Simulation summary

- monoclinic zirconium(IV) oxide, point defect O_i, charge +1, spin 1/2, about C1 symmetry, nucleus: Zr with 8 O at 2.07 to 2.59 Å, 2.59 Å from the atom with the most spin: DD-PBE0 on HSE06 geometries (remark: this charge is never the stable one) ⁹¹Zr quadrupole coupling constant CQ -26.5 MHz, ∫(ρ↑ − ρ↓) dV over the atom's Voronoi cell -0.004 electrons